DFT results

Compound & Symmetry & System & Functional & Remark & Result \\
\hline
Nb3SBr7 & P3m1 & sheet, 3 layers & r²SCAN+D3(BJ) & doubtful & conduction band minimum below the vacuum level 6.1 eV \\
Ir2Rh & Immm & Fe-on-Rh substitution, 1 in 9 & r²SCAN+rVV10 & doubtful & total spin magnetic moment of the cell 2.478 Bohr magnetons \\
Cu2ZnGaTe4 & I-42m & Co substituting for Cu, 1 in 8 & HSE06 hybrid DFT & doubtful: the k-mesh, or the interpolation on it, may be too coarse & total spin magnetic moment of the cell 2.131 Bohr magnetons \\
Co2B & I4/mcm & (100) surface, 4.9 Å film & DFT (PBEsol) & - & electronic DOS in a window of about ±0.2 eV centered on the Fermi energy 1.386 states/eV per atom; spin polarization ratio near the Fermi energy -58.23 %; largest on-site spin moment 1.256 Bohr magnetons \\